Calculated properties

Q: What does HSE06 give for FeGeSe [P21/c, #14]?
A: The calculated least direct gap is 1.52 eV and the calculated band gap with spin-orbit coupling is 1.35 eV.

Task: estimate the HSE06 result for AlPO4·2H2O [P21/c, #14].
Answer: calculated least direct gap 7.61 eV and calculated band gap with spin-orbit coupling 7.61 eV

Q: What does r²SCAN+rVV10 give for SrPTe3 [P21/c, #14]?
A: The calculated least direct gap is 1.53 eV and the calculated band gap with spin-orbit coupling is 1.36 eV.

Task: estimate the HSE06 result for SrLa2Te4 [Imma, #74].
Answer: calculated least direct gap 1.49 eV, calculated band gap with spin-orbit coupling 1.22 eV and calculated least direct gap with spin-orbit coupling 1.22 eV